DFT results

formula & space group & theory & result \\
\hline
Li$_4$RhF$_7$ & F-43m, #216 & r2SCAN & nearest-neighbour Li–F distance 1.77 Å; nearest-neighbour Rh–F distance 2.00 Å \\
La$_2$CoGaBi & P4/mmm, #123 & r2SCAN+rVV10 & nearest-neighbour Co–Ga distance 2.31 Å; nearest-neighbour La–Co distance 2.64 Å; nearest-neighbour La–Bi distance 3.50 Å \\